According to HSE06+SOC, holes in BiGaS3 (Ama2) has a Seebeck coefficient S at T = 600 K and doping concentration 1e+18 cm⁻³ of 707 uV/K, a Seebeck coefficient S at T = 600 K and doping concentration 1e+19 cm⁻³ of 509 uV/K, a Seebeck coefficient S at T = 600 K and doping concentration 1e+20 cm⁻³ of 313 uV/K and a Seebeck coefficient S at T = 600 K and doping concentration 1e+21 cm⁻³ of 128 uV/K.
According to DFT-r2SCAN, AgAsF6 (silver hexafluoroarsenate) (R-3) has a highest LO frequency of the IR-active modes of 728 cm-1.
According to DFT-r2SCAN, Ba3P3N7 (P2/c) (600 K) has a median speed of the phonons responsible for heat conduction along the easiest heat-flow direction of 2.3 km s⁻¹ and a median τ of heat-carrying phonons along the κ_max direction of 12 ps.
According to HSE06+SOC, holes in RbBO2 (rubidium metaborate) (R-3c) (remark: The holes are so heavy that they may hop rather than move in bands, which the calculation assumes) has a Seebeck coefficient S at T = 900 K and doping concentration 1e+18 cm⁻³ of 805 uV/K, a Seebeck coefficient S at T = 900 K and doping concentration 1e+19 cm⁻³ of 607 uV/K, a Seebeck coefficient S at T = 900 K and doping concentration 1e+20 cm⁻³ of 408 uV/K and a Seebeck coefficient S at T = 900 K and doping concentration 1e+21 cm⁻³ of 205 uV/K.